{"compound": "TiPd5Si", "space_group": "P4/mmm", "method": "r2SCAN meta-GGA", "bulk modulus [GPa]": 190}
{"compound": "MgBeTe2", "space_group": "I-42d", "method": "r2SCAN meta-GGA", "bulk modulus [GPa]": 47}
{"compound": "monoclinic AgGe2As3", "space_group": "Cc", "method": "r2SCAN meta-GGA", "bulk modulus [GPa]": 64}
{"compound": "triclinic In2SiS3", "space_group": "P-1", "method": "r2SCAN+rVV10", "bulk modulus [GPa]": 19}
{"compound": "rhombohedral aluminum carbide", "measured": "bulk modulus 233 GPa", "method": "r2SCAN meta-GGA", "bulk modulus [GPa]": 171}
{"compound": "monoclinic Tl2CeCu2Se4 (thallium cerium copper selenide)", "space_group": "C2/m", "method": "r2SCAN meta-GGA", "bulk modulus [GPa]": 36}
{"compound": "orthorhombic NaGd2Te3 (sodium gadolinium telluride)", "space_group": "Immm", "method": "r2SCAN meta-GGA", "bulk modulus [GPa]": 44}
{"compound": "La2InO2", "space_group": "I4/mmm", "method": "r2SCAN meta-GGA", "bulk modulus [GPa]": 56}
{"compound": "Os2Al3", "space_group": "I4/mmm", "method": "r2SCAN meta-GGA", "bulk modulus [GPa]": 220}
{"compound": "brownmillerite barium indate", "method": "r2SCAN+rVV10", "bulk modulus [GPa]": 107}
{"compound": "Ba5Zn3Ga2Pb", "space_group": "P-6m2", "method": "r2SCAN meta-GGA", "bulk modulus [GPa]": 29}
{"compound": "tetragonal Tb2CoGa8 intermetallic", "space_group": "P4/mmm", "method": "r2SCAN meta-GGA", "bulk modulus [GPa]": 87}
{"compound": "orthorhombic Y2AuSn intermetallic", "space_group": "Amm2", "method": "r2SCAN+rVV10", "bulk modulus [GPa]": 81}
{"compound": "hexagonal Th7Ni3 intermetallic", "space_group": "P63mc", "method": "r2SCAN meta-GGA", "bulk modulus [GPa]": 75}
{"compound": "orthorhombic Ca2Li3SbO6", "space_group": "Fddd", "method": "r2SCAN meta-GGA", "bulk modulus [GPa]": 78}
{"compound": "orthorhombic BaGaF5 (barium gallium fluoride)", "space_group": "P212121", "method": "r2SCAN meta-GGA", "bulk modulus [GPa]": 47}
{"compound": "rhombohedral Bi8Se3 (bismuth selenide)", "space_group": "R-3m", "method": "r2SCAN+D4", "bulk modulus [GPa]": 34}
{"compound": "tetragonal BaNiS2 (barium nickel sulfide)", "space_group": "P4/nmm", "method": "r2SCAN+rVV10", "bulk modulus [GPa]": 48}
{"compound": "Cr2O3", "space_group": "R-3c", "measured": "bulk modulus 222 GPa (eskolaite, isothermal, pressure derivative assumed 4, high-pressure XRD)", "method": "r2SCAN+U", "bulk modulus [GPa]": 233}
{"compound": "rhombohedral LuCu4Be intermetallic", "space_group": "R3m", "method": "r2SCAN meta-GGA", "bulk modulus [GPa]": 129}
{"compound": "BaAg8Al4", "space_group": "I4/mmm", "method": "r2SCAN meta-GGA", "bulk modulus [GPa]": 82}
{"compound": "hexagonal Hf5Ge3 (hafnium germanide)", "space_group": "P63/mcm", "method": "r2SCAN+rVV10", "bulk modulus [GPa]": 144}
{"compound": "β-tantalum oxynitride", "method": "r2SCAN+rVV10", "bulk modulus [GPa]": 299}
{"compound": "SrTcO3", "space_group": "Pnma", "method": "r2SCAN meta-GGA", "bulk modulus [GPa]": 187}
{"compound": "Zr5Sn3Se", "space_group": "P63/mcm", "method": "r2SCAN meta-GGA", "bulk modulus [GPa]": 117}
{"compound": "triclinic CeHf3O8 (cerium hafnium oxide)", "space_group": "P-1", "method": "r2SCAN+rVV10", "bulk modulus [GPa]": 150}
{"compound": "orthorhombic NaPb4S5 (sodium lead sulfide)", "space_group": "Immm", "method": "r2SCAN+rVV10", "bulk modulus [GPa]": 54}
{"compound": "TbPO4", "space_group": "I41/amd", "method": "r2SCAN meta-GGA", "bulk modulus [GPa]": 154}
{"compound": "tetragonal Pb3GeS4", "space_group": "I4/mmm", "method": "r2SCAN+rVV10", "bulk modulus [GPa]": 62}
{"compound": "tetragonal Cu2As (copper arsenide)", "space_group": "P4/nmm", "method": "r2SCAN+rVV10", "bulk modulus [GPa]": 126}
{"compound": "orthorhombic SnZn2SiN4", "space_group": "Pmn21", "method": "r2SCAN meta-GGA", "bulk modulus [GPa]": 181}
{"compound": "orthorhombic CdAg2SiSe3S", "space_group": "Pmn21", "method": "r2SCAN meta-GGA", "bulk modulus [GPa]": 54}